DFT (PBE) run on Si-III, biaxially strained by -2% in the (001) plane finished: softest optical mode frequency at q = 0 (negative if unstable) = 146.3 cm^-1
GFN1-xTB (tight binding) run on hexagonal NbW3Se8 (niobium tungsten selenide) [P-6m2, #187] finished: softest optical mode frequency at q = 0 (negative if unstable) = 12.28 cm^-1